Computed values

At the SevenNet-l3i5 (machine-learned potential) level, triclinic Cu2CaGeS2Te2 (P1, triclinic) shows a shear modulus (VRH average) of 14.13 GPa, a Young's modulus (Voigt–Reuss–Hill average) of 38.27 GPa, a ν_H of 0.354, a longitudinal sound velocity v_l (polycrystalline) of 3.643 km s⁻¹, an aggregate shear-wave velocity V_S of 1.730 km s⁻¹ and a Debye temperature Θ_D from the average sound velocity of 199.3 K. At the r²SCAN level, Ga4AsSb3 (I-42m) shows a shear modulus (VRH average) of 36.80 GPa, a Young's modulus (Voigt–Reuss–Hill average) of 90.94 GPa, a stiffness matrix element C11 of 92.51 GPa, a stiffness matrix element C12 of 40.05 GPa and a stiffness matrix element C13 of 39.90 GPa. According to SevenNet-0 (machine-learned potential), hexagonal Ru9Al (P-6m2, hexagonal) has a shear modulus (VRH average) of 30.65 GPa, a Young's modulus (Voigt–Reuss–Hill average) of 88.58 GPa, a stiffness matrix element C11 of 313.6 GPa, a stiffness matrix element C12 of 267.8 GPa, a stiffness matrix element C13 of 218.9 GPa and a stiffness matrix element C33 of 369.1 GPa. At the MACE-MPA-0 (machine-learned potential) level, cubic TiMo4Cu (F-43m, cubic) shows a shear modulus (VRH average) of 59.56 GPa, a Young's modulus (Voigt–Reuss–Hill average) of 158.3 GPa, a stiffness matrix element C11 of 214.2 GPa, a stiffness matrix element C12 of 124.3 GPa, a stiffness matrix element C44 of 71.91 GPa and a ν_H of 0.329. At the PBEsol level, cubic UPtCu4 (F-43m, cubic) shows a shear modulus (VRH average) of 73.38 GPa, a Young's modulus (Voigt–Reuss–Hill average) of 194.8 GPa, a stiffness matrix element C11 of 278.7 GPa, a stiffness matrix element C12 of 142.3 GPa, a stiffness matrix element C44 of 77.03 GPa and a ν_H of 0.327. At the r²SCAN level, hexagonal UNiGa (P-62m, hexagonal) (remark: doubtful) shows a shear modulus (VRH average) of 39.19 GPa, a Young's modulus (Voigt–Reuss–Hill average) of 105.2 GPa, a stiffness matrix element C11 of 134.0 GPa, a stiffness matrix element C12 of 83.05 GPa, a stiffness matrix element C13 of 98.52 GPa and a stiffness matrix element C33 of 206.1 GPa. At the PBEsol level, rhombohedral Cu2AlInO4 (R-3m, rhombohedral) shows a shear modulus (VRH average) of 49.08 GPa, a Young's modulus (Voigt–Reuss–Hill average) of 132.9 GPa, a stiffness matrix element C11 of 199.3 GPa, a stiffness matrix element C12 of 86.41 GPa and a stiffness matrix element C13 of 112.0 GPa. According to PET-OMAD-S (machine-learned potential), rhombohedral Au2BiSe (R-3m, rhombohedral) has a shear modulus (VRH average) of 18.31 GPa, a Young's modulus (Voigt–Reuss–Hill average) of 51.41 GPa, a stiffness matrix element C11 of 119.7 GPa, a stiffness matrix element C12 of 64.56 GPa, a stiffness matrix element C13 of 85.44 GPa and a stiffness matrix element C33 of 95.63 GPa. According to PET-MAD-S 1.6 (machine-learned potential), tetragonal Pb4HgS5 (I4/mmm, tetragonal) has a shear modulus (VRH average) of 17.97 GPa, a Young's modulus (Voigt–Reuss–Hill average) of 46.41 GPa, a stiffness matrix element C11 of 64.16 GPa, a stiffness matrix element C12 of 33.58 GPa, a stiffness matrix element C13 of 12.11 GPa and a stiffness matrix element C33 of 89.85 GPa. According to SevenNet-0 (machine-learned potential), trigonal BaLuO6I (P312, trigonal) has a shear modulus (VRH average) of 30.85 GPa, a Young's modulus (Voigt–Reuss–Hill average) of 80.67 GPa, a stiffness matrix element C11 of 155.0 GPa, a stiffness matrix element C12 of 82.64 GPa, a stiffness matrix element C13 of 41.02 GPa and a stiffness matrix element C33 of 68.06 GPa. According to rev-vdW-DF2, monoclinic LiPS (P21/m, monoclinic) has a shear modulus (VRH average) of 20.12 GPa, a Young's modulus (Voigt–Reuss–Hill average) of 50.77 GPa and a ν_H of 0.262. At the PET-MAD-S 1.6 (machine-learned potential) level, MgRuIn (Amm2) shows a shear modulus (VRH average) of 56.75 GPa, a Young's modulus (Voigt–Reuss–Hill average) of 144.7 GPa, a ν_H of 0.275, a longitudinal sound velocity v_l (polycrystalline) of 4.845 km s⁻¹, an aggregate shear-wave velocity V_S of 2.700 km s⁻¹ and a Debye temperature Θ_D from the average sound velocity of 347.6 K. According to PET-OMat-S (machine-learned potential), tetragonal MnCo4Ga3 (P4/mmm, tetragonal) has a shear modulus (VRH average) of 74.37 GPa, a Young's modulus (Voigt–Reuss–Hill average) of 195.1 GPa, a stiffness matrix element C11 of 228.8 GPa, a stiffness matrix element C12 of 142.6 GPa, a stiffness matrix element C13 of 145.9 GPa and a stiffness matrix element C33 of 227.2 GPa. According to rev-vdW-DF2, orthorhombic Sn2N2BrI (Pmm2, orthorhombic) has a shear modulus (VRH average) of 24.50 GPa, a Young's modulus (Voigt–Reuss–Hill average) of 60.26 GPa and a ν_H of 0.230. At the SevenNet-l3i5 (machine-learned potential) level, tetragonal Na4WO5 (I4, tetragonal) shows a shear modulus (VRH average) of 23.30 GPa, a Young's modulus (Voigt–Reuss–Hill average) of 58.82 GPa, a stiffness matrix element C11 of 87.87 GPa, a stiffness matrix element C12 of 29.12 GPa, a stiffness matrix element C13 of 37.25 GPa and a stiffness matrix element C33 of 36.05 GPa. According to SevenNet-0 (machine-learned potential), trigonal Zr6O2N (P-31m, trigonal) (on the lattice of Zr6C2N) has a shear modulus (VRH average) of 52.25 GPa, a Young's modulus (Voigt–Reuss–Hill average) of 139.2 GPa, a stiffness matrix element C11 of 208.0 GPa, a stiffness matrix element C12 of 96.05 GPa, a stiffness matrix element C13 of 100.4 GPa and a stiffness matrix element C33 of 236.5 GPa.